| compound | symmetry | theory | mean atomic volume [A^3/atom] |
|---|---|---|---|
| Ba₂NiRhO₆ | Fm3̄m | HSE06 | 13 |
| CsKCrI₄ | P4₂/mmc | r2SCAN | 48 |
| CsTc₃Sb₅ | P6/mmm | r2SCAN | 30 |
| LiCoPtAl4 | P4/mmm | PBE | 15 |